Computed values

Crystal & Symmetry & Theory & Result \\
\hline
tetragonal Co$_2$FeMnS$_4$ & I$\bar{4}$ & DFT-r2SCAN & volume 18.9 Å³ per atom \\
hexagonal ruthenium monoboride(11$\bar{2}$0) & P$\bar{6}$m2 & DFT-r2SCAN & surface energy 3.12 J/m² \\
monoclinic Bi$_2$NiO$_4$ & P2$_1$/c & r²SCAN+rVV10 & net moment 0.00 μB per atom \\
Ti8TaSi15O47N & P1 & r²SCANh & theoretical band gap 4.29 eV \\